Compound & Case & Method & Remark & Thermochemical threshold energy at 0 K [eV] \\
\hline
gas-phase dissociative electron attachment e⁻ + RhMe → Rh + CH3⁻ & - & r²SCAN-D4//ωB97X-D3(BJ) & not checked against measurements; a ground state's spin is unsure; an atom's spin-orbit lowering may be too small & 2.45 \\
dissociative attachment process e + CHF$_2$I → I + CHF$_2$⁻ in the gas phase & - & B2GP-PLYP-D3(BJ)//ωB97X-D3(BJ) & not checked against measurements & 1.53 \\
dissociative electron capture by gaseous OsO$_3$F to give OsO$_2$F + O⁻ & - & ωB97M-V//ωB97X-D3(BJ) & not checked against measurements & 2.07 \\
the gas-phase dissociative electron attachment e⁻ + MoO2(acac)2 → MoO2(acac) + acac⁻ & acac: acetylacetonato & ωB97M-V//ωB97X-D3(BJ) & not checked against measurements & 0.34 \\
gas-phase dissociative electron attachment e⁻ + Ga(OMe)3 → Ga(OMe)2 + OCH3⁻ & - & PBE0-D3(BJ)//ωB97X-D3(BJ) & not checked against measurements & 2.08 \\
gas-phase dissociative ionization e⁻ + AlMe2I → AlMe2⁺ + I + 2 e⁻ & - & ωB97M-V//ωB97X-D3(BJ) & not checked against measurements & 9.77 \\
the gas-phase dissociative ionization e⁻ + C2H3Cl → C2H3 + Cl⁺ + 2 e⁻ & parent molecule: chloroethylene & PBE0-D3(BJ)//ωB97X-D3(BJ) & - & 17.01 \\
the gas-phase dissociative ionization e⁻ + Si(O)HMe → Si(O)Me⁺ + H + 2 e⁻ & - & CCSD(T)//ωB97X-D3(BJ) & not checked against measurements & 11.72 \\
gas-phase dissociative ionization e⁻ + Pt(MeCp)Me2 → PtMe2⁺ + MeCp + 2 e⁻ & - & B2GP-PLYP-D3(BJ)//ωB97X-D3(BJ) & not checked against measurements & 10.83 \\
gas-phase dissociative electron attachment e⁻ + YCl2(OMe) → YCl(OMe)⁻ + Cl & - & B2GP-PLYP-D3(BJ)//ωB97X-D3(BJ) & not checked against measurements & 4.16 \\
dissociative attachment process e + GeH$_2$(OH)$_2$ → H + GeH(OH)$_2$⁻ in the gas phase & - & r²SCAN-D4//ωB97X-D3(BJ) & not checked against measurements & 1.54 \\
dissociative (e,2e) ionization of gas-phase CoCl$_2$(NH$_2$) to NH$_2$⁺ and neutral CoCl$_2$ & - & CCSD(T)//ωB97X-D3(BJ) & not checked against measurements & 12.56 \\